Computed values

## CsHF (C2/m), O substituting for F, 1 in 8
r2SCAN meta-GGA results
total spin magnetic moment of the cell: 1 Bohr magnetons
largest atomic spin magnetic moment: 0.031 Bohr magnetons

## In₃BiTe₄ (I4/mmm), neutral missing Bi atom (V_Bi), 32-atom cell
r2SCAN+SOC results
density of electronic states g(E) within roughly 0.4 eV on either side of the Fermi level: 0.441 states/eV per atom

## CaCuAl (I4/mmm), neutral missing Ca atom (V_Ca), 30-atom cell, from the pure elements
MS-PBEl results
remark: doubtful: it includes the strain energy of another functional's geometry
formation energy: 2.5 eV

## PdAuSb₂, slab cut parallel to the (10-10) plane, about 15 Å thick, with Bi for the outermost Sb
TASK results
work function Φ: 3.8 eV

## Mn₂Ga₂Se₅ (P-3m1)
r2SCAN+SOC results
remark: not the ground state
density of electronic states g(E) within roughly 0.2 eV on either side of the Fermi level: 0.054 states/eV per atom
largest atomic spin magnetic moment: 4.436 Bohr magnetons
magnitude of the largest atomic orbital magnetic moment: 0.008 Bohr magnetons

## BaRuP (P4/nmm), (100) surface, 4.0 Å film
r2SCAN+rVV10 results
remark: doubtful
density of electronic states g(E) within roughly 0.2 eV on either side of the Fermi level: 1.020 states/eV per atom

## YSc2GaN (P4/mmm), neutral Y-on-Sc antisite, 30-atom cell
rMS-RPBEl results
density of electronic states g(E) within roughly 0.4 eV on either side of the Fermi level: 0.447 states/eV per atom

## Zr₂CoNi (P2₁/m)
rVV10 results
remark: doubtful: it includes the strain energy of another functional's geometry
ΔH_f: -0.4 eV atom⁻¹